According to the RPA on the spins' coupling (on r2SCAN+U's orbitals), BaCoTeO6 [No. 149] (remark: too small to rank the orders) has a lead of parallel spins by the RPA of 2 meV per magnetic atom.